Computed values

According to r²SCAN, Ba$_{2}$Ca$_{5}$Ir$_{3}$N$_{8}$ (space group P4mm) has a calculated density of 6.07 g/cm³, a crystal binding energy relative to isolated atoms of 4.77 eV atom⁻¹ and an electronic density of states at the Fermi level N(E$_{F}$) of 0.43 per eV per atom. At the r²SCAN level, Sr$_{3}$CoFeO$_{7}$ (space group I4mm) shows a calculated density of 5.62 g/cm³, a formation energy ΔE$_{cp}$ relative to the most competing phases of 31 meV/atom, a crystal binding energy relative to isolated atoms of 5.18 eV atom⁻¹ and an electronic density of states at the Fermi level N(E$_{F}$) of 0.28 per eV per atom.